{"formula": "Ru(0001) fully covered with fcc-site H", "case": "O atom (bonded to 3 Ru of the surface; accepting an H bond from O) of reacted O3 (split into H2O2 (with H2 from the slab, on Ru) and O (on Ru)), surface concentration Γ = 0.99 nm⁻²", "xc": "r2SCAN+rVV10", "remark": "other products may be lower", "closest O–Ru contact distance to the surface [Å]": 2.03, "maximum bond length r_max(O–Ru_surf) [Å]": 2.05, "H···acceptor distance of the hydrogen bond accepted from O [Å]": 1.70, "vertical distance above the highest heavy atom of the adsorbate-free surface [Å]": 1.4}